Calculated properties

r2SCAN+rVV10 predicts that BPBr6 (Pnma) has a volume of 29.1 Å³ per atom.
r2SCAN predicts that HfFeCoGa (F-43m, no. 216) has a log moment slope with log volume of 2.41 and a hydrostatic bulk modulus of 139 GPa.
r2SCAN predicts that the 237Np Mössbauer spectrum of Ba3NpF10 (Cmcm, no. 63) has an isomer shift against NpAl2 (Np) of -6 mm/s.
r2SCAN+rVV10 predicts that Cs2Rb3CuSb2 (R-3m, no. 166) has a volume of 40.2 Å³ per atom.